formula  space group  system  functional  result
CuAuSn  I4/mmm  +2.4% uniaxial strain along [100]  DFT-HSE06  volume per atom 18.4 Å³ per atom
hexagonal RbZnP  P$\bar{6}$m2  -  DFT-r2SCAN  enthalpy of formation -0.55 eV atom⁻¹
V3MoGe8  Immm  -  PET-OMat-S (machine-learned potential)  volume per atom 15.0 Å³ per atom
hexagonal ordered Hf$_{0.5}$Zr$_{0.5}$N  P$\bar{6}$m2  P3m1 starting geometry  vdW-DF2  DOS within ~0.2 eV of E$_{F}$ 0.270 states/eV per atom